With r2SCAN, we obtain for L12 Fe3Pt (at 3 GPa) a density of states within about 0.2 eV of the Fermi level of 0.985 states/eV per atom, a spin polarisation near the Fermi level of -68.80 % and a largest spin moment on one atom of 3.032 μB. In experiments on Fe3Pt (Cu3Au type, Pm-3m) at ambient pressure, the ordered moment is 2.7 μB (for Fe, 4.2 K, atomically ordered).